Computed values

Ti₃Ga₂Be (space group P-3m1) by MACE-MPA-0 (machine-learned potential) (remark: doubtful: the cell and its end members may not have kept one structure) => BeTi–GaTi mixing energy (Pm-3m endmembers as reference) -1.438 meV/atom